Simulation summary

Calculations on gaseous MoCpCl(CO)2⁺ (doublet, cation of: dicarbonylchloro(cyclopentadienyl)molybdenum) with ωB97X-D3(BJ) yield a Hirshfeld spin on Cl of 0.15 and a Hirshfeld spin population ρ_s of each carbonyl of 0.06. With ωB97X-D3(BJ), we obtain for gaseous MoOClBr (name: bromochlorooxomolybdenum) a Hirshfeld spin on Cl of 0.10 and a Hirshfeld spin on Br of 0.10.